DFT results

formula  space group  case  functional  remark  result  measured
HfB  Cmcm  -  HSE06  -  density of states N(E) averaged over approximately EF ± 0.2 eV 0.321 states/eV per atom; average band velocity magnitude at EF 6.564 10⁵ m/s  -
Li2AgPSe4  No. 121  -  HSE06  doubtful: two programs disagree under PBEsol  c-axis lattice parameter 10.73 Å  -
wurtzite ZnTe  -  zinc-site iron (Fe(Zn)), 25% Fe  WC  doubtful: the moment doesn't fit the electron count, so bands are partly filled on this k-mesh  total spin moment ms of the cell 3.643 Bohr magnetons; highest spin moment of any atom 3.138 Bohr magnetons  -
ordered Rb0.5Li0.5Br  No. 71  -  HISS  -  calculated band gap 5.90 eV  -
Ta2W3  R-3m  (10-11) surface, 15.0 Å film  r²SCAN+SOC  -  calculated band gap 0.00 eV  -
W3MoSe7Te  No. 6  -  rVV10  -  calculated largest eigenvalue gap in the neighborhood of the Fermi level 0.804 eV; calculated energy gap between occupied and unoccupied states 0.804 eV  -
FeGa4  No. 229  neutral iron-on-gallium antisite (Fe(Ga)), 25-atom cell  MS-B86bl  -  density of states N(E) averaged over approximately EF ± 0.4 eV 0.429 states/eV per atom; spin polarization P close to the Fermi level 29.01 %; total spin moment ms of the cell 7.601 Bohr magnetons; highest spin moment of any atom 2.012 Bohr magnetons  -
WRh3  Pmmn  -  PBEsol  -  E_form -0.29 eV atom⁻¹  -
(001) Ti2Se surface  No. 12  9.1 Å film  HISS  -  workfunction 3.38 eV  -
(110) MnPd4Cu4 surface  No. 139  11.1 Å film  HSE06  -  density of states N(E) averaged over approximately EF ± 0.2 eV 0.240 states/eV per atom; spin polarization P close to the Fermi level -11.18 %; highest spin moment of any atom 4.257 Bohr magnetons  -
(111) Zr6In2N surface  No. 225  20.6 Å film  HSE06  -  density of states N(E) averaged over approximately EF ± 0.2 eV 0.921 states/eV per atom  -
D022 VAl3  No. 139  vanadium-site lithium (Li(V)), 1 in 9  PBEsol  -  density of states N(E) averaged over approximately EF ± 0.4 eV 0.327 states/eV per atom  -
Si2C  No. 119  neutral silicon monovacancy (V(Si)) (next to 4 C), 54-atom cell  AM05  -  density of states N(E) averaged over approximately EF ± 0.4 eV 0.183 states/eV per atom  -
CrRu3  No. 194  -  PBEsol  -  atomic volume 12.9 Å^3/atom  -
Li2Nb2Se3S  No. 156  -  r2SCAN  -  lattice parameter a 3.482 Å; c-axis lattice parameter 13.42 Å  -
Ba4AgAuO4F2  No. 12  -  PBEsol  -  aggregate shear-wave velocity VS 1.409 km/s; θD from elastic constants 169.2 K  -
Ti2NbMo3  No. 5  molybdenum-site hafnium (Hf(Mo)) (next to 6 Mo, 4 Nb and 4 Ti), 1 in 12  r2SCAN  -  lattice parameter a 4.419 Å; unit-cell parameter b 13.86 Å; c-axis lattice parameter 3.220 Å; average bond length at the dopant site (14 nearest neighbors) 3.005 Å; volumetric strain based on volume per atom 1.568 %  -
HfSeHBr  No. 160  2D sheet, 3 layers  rVV10  doubtful  ionization potential (IP) 6.23 eV  -
In2Se  -  (001) film, about 9 Å thick, with Li for the outermost In  WC  -  density of states N(E) averaged over approximately EF ± 0.2 eV 0.106 states/eV per atom  -
(100) MgTe surface  No. 136  3.9 Å film  HSEsol  -  calculated band gap 3.52 eV  bulk MgTe (phase not stated): band gap = 3.5 eV (approximate)
(100) ScRhCoSi2 surface  No. 119  3.8 Å film  r2SCAN  -  density of states N(E) averaged over approximately EF ± 0.2 eV 0.765 states/eV per atom  -
Hf5TaFe4  No. 123  -  HSE06  -  density of states N(E) averaged over approximately EF ± 0.2 eV 0.311 states/eV per atom  -
CsSnF3  No. 62  -  PBEsol  doubtful: this method may have relaxed the cell to another structure than the given one; without LO-TO splitting  maximum zone-center phonon frequency (no LO-TO splitting) 464 cm⁻¹  -
MgCo3Al2  P4/mmm  -  PET-OMat-S (machine-learned potential)  -  VRH shear modulus G 94.97 GPa; E_Hill 232.1 GPa; elastic stiffness coefficient c11 243.3 GPa; elastic stiffness coefficient c12 94.15 GPa; elastic stiffness coefficient c13 88.75 GPa; elastic stiffness coefficient c33 222.1 GPa  -
ordered Mg0.75Zn0.25Pt  No. 12  magnesium-site lead (Pb(Mg)) (next to 8 Pt and 4 Zn), 1 in 12  HSEsol  doubtful  density of states N(E) averaged over approximately EF ± 0.4 eV 0.199 states/eV per atom  -
Ti6Pt7Al16  No. 225  platinum-site cobalt (Co(Pt)) (site 1 of 2), 1 in 7  HSE06  -  substitutional energy 1.99 eV  -
W4Mo3C7  No. 187  -  r²SCAN+SOC  -  E_form -0.21 eV atom⁻¹  -
SrRhO6I  No. 149  -  HSE06  -  E_form -1.22 eV atom⁻¹  -
(110) Ag4Zn5Al surface  No. 123  7.9 Å film  BEEF-vdW  doubtful: it includes the strain energy of another functional's geometry  surface energy γ 0.86 J/m2  -
Ta2Co3Ni3Al4  No. 139  -  HSE06  -  atomic volume 12.2 Å^3/atom  -
Fe4Pt3Pd  No. 123  neutral palladium-on-iron antisite (Pd(Fe)), 32-atom cell  r2SCAN  -  density of states N(E) averaged over approximately EF ± 0.4 eV 0.615 states/eV per atom; spin polarization P close to the Fermi level -55.17 %; total spin moment ms of the cell 54.3 Bohr magnetons; highest spin moment of any atom 3.362 Bohr magnetons  -
(110) Y3CTe surface  No. 63  14.6 Å film  HSE06  -  workfunction 2.93 eV  -